Compound & System & Method & Remark & Gain in potential energy (at 0.8 fs) [eV] & Gain in potential energy (at 5 fs) [eV] & Gain in potential energy (at 9.2 fs) [eV] & Gain in potential energy (at 13.7 fs) [eV] & Gain in potential energy (at 16.8 fs) [eV] & Gain in potential energy (at 20.1 fs) [eV] \\
\hline
surface-fluorinated monoclinic HfO₂(-111) (F areal density 18.3 nm⁻²) & one impact of a neutral 50 eV Ar atom, incident along the normal, aimed at a point 0.1 Å from the highest Hf atom, on a line that passes 0.54 Å from F 1.8 Å above the top and 0.10 Å from Hf at the top, slab at 0 K, depths below the host's highest atom, negative above it & r2SCAN molecular dynamics & the total energy wasn't well conserved; one trajectory, not a mean & 0.00 & 0.14 & 1.97 & 11.66 & 16.76 & 11.33 \\